DFT results

## dissociation of gaseous MoBr(CO)3⁺ into Mo(CO)3 and Br⁺
ωB97M-V//ωB97X-D3(BJ) results
remark: not checked against measurements
reaction energy for dissociation at 0 K: 6.71 eV

## gas-phase dissociation SnCl3(OEt)⁺ → SnCl2(OEt)⁺ + Cl
ωB97M-V//ωB97X-D3(BJ) results
remark: not checked against measurements; the ion is at best metastable
reaction energy for dissociation at 0 K: 2.02 eV

## gas-phase dissociation WCp2H2⁻ → WCpH2⁻ + Cp
ωB97M-V//ωB97X-D3(BJ) results
remark: not checked against measurements; the ion is at best metastable
reaction energy for dissociation at 0 K: 3.79 eV

## CO⁺ formation by elimination of neutral FeBr2(CO)3 from gas-phase FeBr2(CO)4⁺
ωB97M-V//ωB97X-D3(BJ) results
remark: not checked against measurements; a ground state's spin is unsure
reaction energy for dissociation at 0 K: 6.21 eV

## the gas-phase dissociation WH2Cl⁺ → WHCl + H⁺
ωB97M-V//ωB97X-D3(BJ) results
remark: not checked against measurements
reaction energy for dissociation at 0 K: 8.01 eV

## the gas-phase dissociation Ta(NtBu)Cl⁻ → TaCl + NtBu⁻
ωB97M-V//ωB97X-D3(BJ) results
remark: not checked against measurements; includes a large, rough spin-orbit shift; a ground state's spin is unsure
reaction energy for dissociation at 0 K: 7.25 eV

## gas-phase dissociation SnH2(NHMe2)⁺ → SnH(NHMe2)⁺ + H
ωB97M-V//ωB97X-D3(BJ) results
remark: not checked against measurements
reaction energy for dissociation at 0 K: 1.60 eV

## gas-phase dissociation PhPO3H2⁻ → C6H6O2P⁻ (SMILES O=[P](O)c1ccccc1) + OH, parent molecule: phenylphosphonic acid
ωB97M-V//ωB97X-D3(BJ) results
remark: not checked against measurements; the ion is at best metastable
reaction energy for dissociation at 0 K: 2.83 eV